C4H7BrINTe2 in Cc, +2% [001] uniaxial strain, lateral dimensions fixed by hybrid DFT (HSE06) (remark: doubtful: a control may not isolate what it is meant to, or may not be quite as described) → theoretical band gap 2.79 eV
Pd6 Ta1 Zn1 in P4/mmm, at a pressure of 12 GPa by hybrid DFT (HSE06) → theoretical band gap 0.00 eV
downeyite (SeO2) by HSE06+D3(BJ) → theoretical band gap 5.02 eV
La3RhS2 in I4/mmm by AM05 → theoretical band gap 0.00 eV
Ba2GaVO6 in Fm-3m, on the lattice of Ba2GaNbO6 by DFT-PBEsol → theoretical band gap 1.43 eV
Si4 Sn1 in Imm2 by DFT-PBEsol → theoretical band gap 0.17 eV
Bi3 Nb1 O7 in C2221, biaxially strained by +1.6% in the (010) plane by evGW0@r2SCAN → theoretical band gap 3.00 eV
C9H11ClN2O in P-1, at a pressure of 1 GPa by HSE06+D3 → theoretical band gap 3.67 eV
Cd6 S1 Se1 Te8 Zn4 in P1, biaxially strained by -1% in the (001) plane by hybrid DFT (HSE06) → theoretical band gap 1.64 eV
Bi1 P1 S1 Sr4 in I4mm by DFT (LDA) → theoretical band gap 0.37 eV
Ge1 Mg2 in P4/nmm by DFT-PBEsol → theoretical band gap 0.00 eV [measured: Ge1 Mg2 (antifluorite, Fm-3m): band gap 0.54 eV (298 K)]
Ag2 Cu1 F4 in Cmce, biaxially strained by +0.5% in the (001) plane by SCAN → theoretical band gap 1.13 eV